First-principles data

C<sub>6</sub>H<sub>5</sub>FN<sub>2</sub> [P-1, no. 2], at 6 GPa by r2SCANh => calculated direct band gap 4.117 eV
Na<sub>2</sub>Li<sub>4</sub>Ac<sub>2</sub>BiSb<sub>3</sub> [Cm, no. 8] by HSE06 => mean distance between the sodium site and the 12 closest atoms 3.183 Å
Ga2IBr [C2/m], -0.8% biaxial strain in the (001) plane by vdW-DF-C09 => calculated direct band gap 0.591 eV
ordered Rb<sub>0.5</sub>Na<sub>0.5</sub>BaP [P-4m2, no. 115] by MS-B86bl => atomic volume 36.7 Å^3/atom